DFT results

Calculations on InPd<sub>2</sub>SrSi (P4/nmm) with DFT (r2SCAN) yield an electrons per atom (filled shells, Pd 4d) of 9.4, a band centre from the Fermi level (filled shells, Pd 4d) of -3.53 eV, an electrons per atom (filled shells, In 5s) of 1.2, a band centre from the Fermi level (filled shells, In 5s) of -5.63 eV, an electrons per atom (filled shells, In 5p) of 2.2 and a band centre from the Fermi level (filled shells, In 5p) of -2.85 eV.
Calculations on WSc<sub>2</sub>BiO<sub>8</sub> (Cmmm) with DFT (r2SCAN) yield an energy of formation of -2.62 eV per atom.